Computed values

HSE06 ΔSCF on r2SCAN+rVV10 geometries run on hydroxylated monoclinic HfO2(-111), with 2.3 terminal OH and 2.3 bridging OH per nm², O atom (bonded to C; one of 3 alike) of intact adsorbed dicobalt hexacarbonyl tert-butylacetylene, coverage 0.76 per nm² (remark: its lab check passed, but had no case like this; less sure, as electrons probably drifted into a level that the hole pulls down) finished: core-level O 1s binding energy (from the vacuum level of the adsorbate-free surface, calibrated to one measured line) = 539.31 eV, core-level O 1s binding-energy shift (relative to the substrate's own line) = 4.12 eV
HSE06 ΔSCF on r2SCAN+rVV10 geometries run on bare (1̄11) surface of monoclinic ZrO₂, O atom (bonded to C; 2.9 Å above the adsorbate-free surface's top heavy atom; one of 2 alike) of intact adsorbed W(CO)6, areal coverage of 0.75 per square nanometer (remark: its lab check passed, but had no case like this) finished: core-level O 1s binding energy (from the vacuum level of the adsorbate-free surface, calibrated to one measured line) = 538.18 eV, core-level O 1s binding-energy shift (relative to the substrate's own line) = 3.00 eV
r2SCAN ΔSCF on r2SCAN+rVV10 geometries run on bare β-Si₃N₄ (0001) surface, O atom (bonded to C, and to Si of the surface; one of 2 alike) of intact adsorbed CoCp(CO)2, areal coverage of 0.67 per square nanometer (remark: its lab check passed, but had no case like this; the surface is metastable, as it has a lower form) finished: core-level O 1s binding energy (from the vacuum level of the adsorbate-free surface, calibrated to one measured line) = 537.94 eV
PBEsol ΔSCF on r2SCAN+rVV10 geometries run on bare In₀.₅Ga₀.₅As (110) substrate, O atom (bonded to H and C; donating an H bond to O) of intact adsorbed acetylacetone (enol), areal coverage of 0.69 per square nanometer (remark: its lab check passed, but had no case like this; the alloy is an ordered stand-in; less sure, as electrons probably drifted into a level that the hole pulls down) finished: core-level O 1s binding energy (from the vacuum level of the adsorbate-free surface, calibrated to one measured line) = 538.43 eV
PBEsol ΔSCF on r2SCAN+rVV10 geometries run on a-SiO₂ terminated by OSi(CH3)3 (2.1 nm⁻²) and OH (2.1 nm⁻²), O atom (in C2H4O; bonded to C, and to Si of the surface) of reacted MeCHO (turned into C3H7O (with CH3 from the slab, on Si)), areal coverage of 0.69 per square nanometer (remark: its lab check passed, but had no case like this; one small patch, and a learned potential made the glass; the surface is metastable, as it has a lower form; other products may be lower) finished: core-level O 1s binding energy (from the vacuum level of the adsorbate-free surface, calibrated to one measured line) = 536.64 eV, core-level O 1s binding-energy shift (relative to the substrate's own line) = -0.91 eV
HSE06 ΔSCF on r2SCAN+rVV10 geometries run on hydroxylated wurtzite ZnO(0001), with 5.6 bridging OH per nm², surface O atom (bonded to H and Zn, and to Zn of the adsorbate; 0.7 Å above the adsorbate-free surface's top heavy atom) beside the adsorbed product of the step O-ZnEt* + OH → O-Zn(OH)* + Et (earlier: ZnEt2 binds at O-H and loses Et as C2H6), coverage 0.92 per nm² (remark: its lab check passed, but had no case like this; the slab has an unscreened polarization field; the slab's own field lowers the top's lines by roughly 0.2 eV against the substrate's; the product may have lower forms) finished: core-level O 1s binding energy (from the vacuum level of the adsorbate-free surface, calibrated to one measured line) = 535.21 eV, core-level O 1s binding-energy shift (relative to the substrate's own line) = 2.10 eV
PBEsol ΔSCF on r2SCAN+rVV10 geometries run on clean a-Al₂O₃ slab, O atom (bonded to H and C, and to Al of the surface) of intact adsorbed acetylacetone (enol), areal coverage of 0.90 per square nanometer (remark: one small patch, and a learned potential made the glass; at best metastable, as a reacted form is lower) finished: core-level O 1s binding energy (from the vacuum level of the adsorbate-free surface, calibrated to one measured line) = 539.26 eV, core-level O 1s binding-energy shift (relative to the substrate's own line) = 2.37 eV
RPBE ΔSCF on r2SCAN+rVV10 geometries run on (2×2)-O_hcp/Ru(0001) at θ_O = 0.25, O atom (bonded to P, and to Ru of the surface) of intact adsorbed BuPO3H2, areal coverage of 0.57 per square nanometer (remark: its lab check passed, but had no case like this) finished: core-level O 1s binding energy (from the Fermi level, calibrated to one measured line) = 531.07 eV